First-principles data

Calculations on As1 Li1 O2 [P4/nmm, tetragonal] with DD-RSH-CAM yield a computed direct band gap of 1.863 eV and a median energy of optical transitions of 4.681 eV.